Simulation summary

HSEsol run on tetragonal Nb₃B₂ (P4/mbm, #127) finished: density of states within about 0.4 eV of the Fermi level = 0.238 states/eV per atom
PBEsol run on La2Rh2Pd4B (P4/mmm), neutral Rh vacancy, 36-atom cell finished: density of states within about 0.4 eV of the Fermi level = 0.183 states/eV per atom
LDA run on rhombohedral ordered Hf₀.₅Zr₁.₅CrMn₃ (R3m, #160) finished: density of states within about 0.4 eV of the Fermi level = 1.206 states/eV per atom, spin polarisation near the Fermi level = 10.93 %, largest spin moment on one atom = 0.616 μB
optB86b-vdW run on tetragonal ZrNi₂Al₅ (I4/mmm, #139), titanium at the zirconium position, 1 out of 5 finished: density of states within about 0.4 eV of the Fermi level = 0.319 states/eV per atom
WC run on BaGe2 (P6/mmm) (remark: doubtful) finished: density of states within about 0.4 eV of the Fermi level = 0.516 states/eV per atom
r2SCAN+rVV10 run on monoclinic MgTa₃Fe₈ (Cm, #8), neutral oxygen interstitial defect, 36 atoms per supercell finished: density of states within about 0.4 eV of the Fermi level = 0.650 states/eV per atom, spin polarisation near the Fermi level = 6.09 %, net spin moment of the cell = 45.98 μB, largest spin moment on one atom = 2.532 μB
r2SCAN+SOC run on Mg3Pd4Al2 (P-3m1), neutral Mg-on-Al antisite, 36-atom cell finished: density of states within about 0.4 eV of the Fermi level = 0.358 states/eV per atom
r2SCAN run on tetragonal Sc₃Rh₂Al (P4/mmm, #123) finished: density of states within about 0.4 eV of the Fermi level = 0.455 states/eV per atom
r2SCAN+rVV10 run on Ru3Rh (P-6m2), Co substituting for Rh (site 2 of 2), 16.7% Co finished: density of states within about 0.4 eV of the Fermi level = 0.918 states/eV per atom, spin polarisation near the Fermi level = 0.35 %, largest spin moment on one atom = 1.756 μB
MVS run on tetragonal Mg₃CoAu₂ (P4/mmm, #123) (remark: doubtful: the average over energy may be far from the value at the Fermi level itself, and can even change the other way) finished: density of states within about 0.4 eV of the Fermi level = 0.665 states/eV per atom
r2SCAN run on orthorhombic Zr₅CN₄ (Immm, #71), neutral boron interstitial defect, 30 atoms per supercell finished: density of states within about 0.4 eV of the Fermi level = 0.279 states/eV per atom
PBEsol run on rhombohedral FeCo₃ (R3̄m, #166), neutral cobalt vacancy (next to 9 Co and 3 Fe), 36 atoms per supercell finished: density of states within about 0.4 eV of the Fermi level = 1.234 states/eV per atom, spin polarisation near the Fermi level = -38.48 %, net spin moment of the cell = 63 μB, largest spin moment on one atom = 2.338 μB